Calculated properties

Crystal; Case; Theory; Remark; Quadrupole coupling C_Q of ⁷¹Ga [MHz]
am-InGaZnO4; "Ga atom (bonded to 4 O; 2.83 Å from the defect) at interstitial H (charge +1; as a hydroxyl; nearest metals Ga at 2.4 Å, Zn at 2.5 Å, In at 2.7 Å, Ga at 2.8 Å and In at 3.1 Å)"; LAK on r²SCAN geometries; "such values missed their lab check; a learned potential made the glass; the sign means little, as η is near 1"; -15.7